When Cu8Zn [I4/mmm] is calculated with r²SCAN, the ε_2^inter(3 eV) is 6.2 and the ε_2^inter(5 eV) is 7.3.
We ran r2SCAN+rVV10 on SrSn2Bi [P4/mmm] and found that its ε_2^inter(3 eV) is 6.4 and its ε_2^inter(5 eV) is 4.9.